Computed values

[LDA] Al5PBi2Sb2 (R3m): volume per atom = 28 Å³ per atom
[r2SCAN] hafnium zinc nitride (Hf2ZnN) (R-3m): minimum optical phonon frequency ω_min at the Γ point (imaginary modes negative) = 114.3 cm⁻¹